Calculated properties

Crystal	Symmetry	Method	Result	lab value
zircon LuVO4	-	r²SCAN	density 6.29 g/cm³; energy above competing phases -196 meV/atom; cohesive energy 6.64 eV/atom	density 6.266 g/cm³ (zircon-type, single crystal, 296 K, X-ray density, single-crystal X-ray diffraction)
rhombohedral Li4AgI (lithium silver iodide)	R-3m, #166	r²SCAN+rVV10	density 3.55 g/cm³; energy above competing phases 72 meV/atom; cohesive energy 2.29 eV/atom; states at Fermi level 0.27 per eV per atom	-
rhombohedral Hf-Ni-Bi compound Hf2Ni2Bi3	R3m, #160	LDA	density 11.64 g/cm³; states at Fermi level 0.32 per eV per atom	-
monoclinic NiAsP7	C2/m, #12	r²SCAN+rVV10	density 3.54 g/cm³; energy above competing phases 47 meV/atom; cohesive energy 3.75 eV/atom	-